Calculated properties

We ran vdW-DF-cx on cotunnite-type calcium hydride in Pnma and found that its formation energy per atom is -0.65 eV/atom. Experimentally, CaH2 (Pnma) has a formation enthalpy of -192.5 kJ/mol (298 K).